Within r²SCAN, a Ga dangling bond (backed by three N) with added S near the interface of Si3N4 on the polar faces of GaN (0.6 Å into the GaN from interface 1, the Ga face, (0001), of GaN against Si3N4) (remark: one site in one model; a metastable level in HSE06; a lower structure may be missing; the passivant also bonds to other atoms; the same calculation in HSE06 missed its lab check) is found to have a 0/-1 trap level above the GaN valence band edge of 1.10 eV.
Within r²SCAN, a vacant N site near the interface of SiO2 on both polar faces of GaN (GaN side of interface 1, the Ga-face (0001) of GaN facing SiO2, 1.3 Å in, 4 Ga neighbours) (remark: one site in one model; a metastable level in HSE06; the defect moves or rebonds away from this site; includes a wider rearrangement of the stack; a lower state of another sort isn't counted; not converged with the cell's size; the same calculation in HSE06 missed its lab check) is found to have a +3/+2 trap level above the GaN valence band edge of 1.46 eV.
the V_GaH_2 complex near the Al2O3/GaN(0001) interface (in the GaN, 0.8 Å away from interface 1 with Al2O3, gallium face (0001)) was studied in TASK (remark: one site in one model; a metastable level in HSE06; includes a wider rearrangement of the stack; the same calculation in HSE06 missed its lab check), where its +3/+2 trap level above the GaN valence band edge equals 0.77 eV.